Calculated properties

Crystal, Symmetry, Case, Theory, Remark, Result
Ga3Nb4V, I4/mcm, -, MACE-MPA-0 (machine-learned potential), -, elastic stiffness constant C44 63.47 GPa; polycrystalline Poisson's ratio ν (Hill average) 0.295; vL (polycrystal) 5.892 km/s; polycrystalline shear wave velocity 3.179 km/s; θD from the mean sound velocity 416.6 K
In2MgSc3, -, "(10-10) film, thickness ≈ 9 Å, indexed as {211} in the underlying cubic cell, Pb substituted for the outermost In", HSEsol, -, workfunction 3.59 eV
BIr6Zr2, Fm-3m, "(111) slab, t_film = 18.6 Å", r2SCAN+SOC, doubtful: it includes the strain energy of another functional's geometry, surface energy 2.51 J m-2
Au2Sn5Sr5, C2/m, "neutral Sr antisite on the Sn site (Sr_{Sn}) (8-fold site), 36 atoms/cell", r2SCAN, doubtful: a label or description may not fit the structure that was computed, average outward breathing displacement of the defect's nearest neighbours 0.080 angstrom; maximum change in position of a host atom 0.510 angstrom
TaZn4Zr5, P4/mmm, "neutral Zn-site vacancy (V_{Zn}) (next to 1 Ta, 5 Zn and 8 Zr), 40 atoms/cell", r2SCAN+D3(BJ)-ATM, -, mean density of states in a window of roughly ±0.4 eV centred on EF 0.751 states/eV per atom
Cu6Ga5Hf3, C2/m, "neutral Hf-site vacancy (V_{Hf}) (17-fold site), 28 atoms/cell", AM05, -, mean density of states in a window of roughly ±0.4 eV centred on EF 0.458 states/eV per atom
CuMg3Sc4, P4/mmm, "(110) slab, t_film = 11.5 Å", r2SCAN+D3(BJ), -, workfunction 3.52 eV
Al2Ru3Ti, P4/mmm, -, GAM, doubtful: it includes the strain energy of another functional's geometry, enthalpy of formation -0.70 eV atom⁻¹
Al2Ga4PSb5, P3m1, "Mg dopant on a Ga site (Mg_{Ga}) (site 4 of 4), 1 of 12 replaced", r2SCAN, -, cell parameter a 4.249 angstrom; c 21.21 angstrom; mean distance between the dopant and its 4 nearest neighbours 2.687 angstrom; relative variation of the volume per atom 0.551 %
ZrSn2S2Se4, C2/m, "sheet, 1 layer", SevenNet-l3i5+D3(BJ) (machine-learned potential), -, enthalpy of formation -0.65 eV atom⁻¹
Co11Pb3Si2, P4/mmm, -, PBEsol, doubtful: the cell and its end members may not have kept one structure, ΔE_mix vs. Pm-3m Co11Si5 and Pm-3m Co11Pb5 -11.66 meV atom⁻¹
CaCl2Cs2I2, I4/mmm, "(100) slab, t_film = 13.5 Å", r2SCAN+D4, -, valence band maximum below the vacuum level 5.53 eV